First-principles data

Mg-doped tetragonal (P42/nmc) Hf0.75Zr0.25O2 with Mg on 6.25% of cation sites and compensating vacancies on 3.12% of O sites (stress-free, Hf23Zr7Mg2O62 SQS supercell, one configuration) was studied in HSE06 (remark: not checked against measurements; the tetragonal cell is distorted, and is tetragonal only on average), where its computed bandgap (counting any defect levels) equals 5.89 eV.